Simulation summary

Calculations on holes in cesium ytterbium bromide (CsYbBr<sub>3</sub>) (Pm-3m, #221) with r²SCAN + spin-orbit coupling (remark: The undoped crystal's own electrons and holes change the coefficient by 10 μV/K or more up to 10¹⁸ per cm³ at 300 K, up to 10²⁰ at 600 K and up to 10²¹ at 900 K, and the second set's often at heavier doping and lower temperature too. Those values, of which some even have their sign reversed, hang on the gap, and on giving electrons and holes the same relaxation time. r2SCAN usually makes a gap too narrow. HSE06 gives these bands a gap of 2.36 eV; The holes are so heavy that they may hop rather than move in bands, which the calculation assumes) yield a thermoelectric power at room temperature and a carrier density of 1e+18 cm⁻³ of 744 μV/K, a thermoelectric power at room temperature and a carrier density of 1e+19 cm⁻³ of 657 μV/K, a thermoelectric power at room temperature and a carrier density of 1e+20 cm⁻³ of 460 μV/K and a thermoelectric power at room temperature and a carrier density of 1e+21 cm⁻³ of 263 μV/K.
With r²SCAN + spin-orbit coupling, we obtain for holes in Cu<sub>3</sub>NbSeS<sub>3</sub> (R3m, #160) a thermoelectric power at room temperature and a carrier density of 1e+18 cm⁻³ of 569 μV/K, a thermoelectric power at room temperature and a carrier density of 1e+19 cm⁻³ of 373 μV/K, a thermoelectric power at room temperature and a carrier density of 1e+20 cm⁻³ of 194 μV/K and a thermoelectric power at room temperature and a carrier density of 1e+21 cm⁻³ of 73 μV/K.
Calculations on holes in lithium cerium oxide (Li<sub>8</sub>CeO<sub>6</sub>) (R-3, #148) with HSE06 + spin-orbit coupling yield a thermoelectric power at room temperature and a carrier density of 1e+18 cm⁻³ of 752 μV/K, a thermoelectric power at room temperature and a carrier density of 1e+19 cm⁻³ of 554 μV/K, a thermoelectric power at room temperature and a carrier density of 1e+20 cm⁻³ of 356 μV/K and a thermoelectric power at room temperature and a carrier density of 1e+21 cm⁻³ of 162 μV/K.
Calculations on holes in Mg(NO<sub>3</sub>)<sub>2</sub> (Pa-3, #205) with HSE06 + spin-orbit coupling (remark: The holes are so heavy that they may hop rather than move in bands, which the calculation assumes) yield a thermoelectric power at room temperature and a carrier density of 1e+18 cm⁻³ of 904 μV/K, a thermoelectric power at room temperature and a carrier density of 1e+19 cm⁻³ of 706 μV/K, a thermoelectric power at room temperature and a carrier density of 1e+20 cm⁻³ of 507 μV/K and a thermoelectric power at room temperature and a carrier density of 1e+21 cm⁻³ of 307 μV/K.
Calculations on holes in TlVO<sub>2</sub>(SO<sub>4</sub>)·3H<sub>2</sub>O (P2<sub>1</sub>, #4) with r²SCAN + spin-orbit coupling (remark: The holes are so heavy that they may hop rather than move in bands, which the calculation assumes) yield a thermoelectric power at room temperature and a carrier density of 1e+18 cm⁻³ of 750 μV/K, a thermoelectric power at room temperature and a carrier density of 1e+19 cm⁻³ of 552 μV/K, a thermoelectric power at room temperature and a carrier density of 1e+20 cm⁻³ of 354 μV/K and a thermoelectric power at room temperature and a carrier density of 1e+21 cm⁻³ of 159 μV/K.
With HSE06 + spin-orbit coupling, we obtain for electron transport in hexagonal Na<sub>3</sub>P a thermoelectric power at room temperature and a carrier density of 1e+18 cm⁻³ of -240 μV/K, a thermoelectric power at room temperature and a carrier density of 1e+19 cm⁻³ of -86 μV/K and a thermoelectric power at room temperature and a carrier density of 1e+20 cm⁻³ of -24 μV/K.
Calculations on electron transport in CaAgAsO<sub>4</sub> (Cmcm, #63) with r²SCAN + spin-orbit coupling yield a thermoelectric power at room temperature and a carrier density of 1e+18 cm⁻³ of -373 μV/K, a thermoelectric power at room temperature and a carrier density of 1e+19 cm⁻³ of -185 μV/K and a thermoelectric power at room temperature and a carrier density of 1e+20 cm⁻³ of -55 μV/K.
With HSE06 + spin-orbit coupling, we obtain for holes in LiYW2O8 (P2/c) a thermoelectric power at room temperature and a carrier density of 1e+18 cm⁻³ of 662 μV/K, a thermoelectric power at room temperature and a carrier density of 1e+19 cm⁻³ of 464 μV/K, a thermoelectric power at room temperature and a carrier density of 1e+20 cm⁻³ of 270 μV/K and a thermoelectric power at room temperature and a carrier density of 1e+21 cm⁻³ of 110 μV/K.
Calculations on electrons in SnS2 (R-3m) with r²SCAN + spin-orbit coupling yield a thermoelectric power at room temperature and a carrier density of 1e+18 cm⁻³ of -546 μV/K, a thermoelectric power at room temperature and a carrier density of 1e+19 cm⁻³ of -349 μV/K, a thermoelectric power at room temperature and a carrier density of 1e+20 cm⁻³ of -165 μV/K and a thermoelectric power at room temperature and a carrier density of 1e+21 cm⁻³ of -49 μV/K.
Calculations on holes in olivine Mg<sub>2</sub>GeO<sub>4</sub> with HSE06 + spin-orbit coupling yield a thermoelectric power at room temperature and a carrier density of 1e+18 cm⁻³ of 676 μV/K, a thermoelectric power at room temperature and a carrier density of 1e+19 cm⁻³ of 478 μV/K, a thermoelectric power at room temperature and a carrier density of 1e+20 cm⁻³ of 282 μV/K and a thermoelectric power at room temperature and a carrier density of 1e+21 cm⁻³ of 110 μV/K.
With HSE06 + spin-orbit coupling, we obtain for electron transport in Zn<sub>2</sub>SiS<sub>4</sub> (I-42m, #121) a thermoelectric power at room temperature and a carrier density of 1e+18 cm⁻³ of -367 μV/K, a thermoelectric power at room temperature and a carrier density of 1e+19 cm⁻³ of -179 μV/K, a thermoelectric power at room temperature and a carrier density of 1e+20 cm⁻³ of -52 μV/K and a thermoelectric power at room temperature and a carrier density of 1e+21 cm⁻³ of -46 μV/K.
Calculations on electron transport in sodium rhenium oxide (NaReO<sub>4</sub>) (I4<sub>1</sub>/a, #88) with HSE06 + spin-orbit coupling yield a thermoelectric power at room temperature and a carrier density of 1e+18 cm⁻³ of -642 μV/K, a thermoelectric power at room temperature and a carrier density of 1e+19 cm⁻³ of -444 μV/K, a thermoelectric power at room temperature and a carrier density of 1e+20 cm⁻³ of -249 μV/K and a thermoelectric power at room temperature and a carrier density of 1e+21 cm⁻³ of -81 μV/K.